Computed values

| Crystal | Space group | Method | Remark | Heat of formation [eV atom⁻¹] |
|---|---|---|---|---|
| PtGe2 | Pnnm | RPBE | doubtful: it includes the strain energy of another functional's geometry | -0.21 |
| MoSeTe | Cm | rev-vdW-DF2 | - | -0.43 |
| Sn4PbS3Te2 | R3m | DFT-PBE | - | -0.38 |
| VSiC2 | P3m1 | SevenNet-0 (machine-learned potential) | - | 0.00 |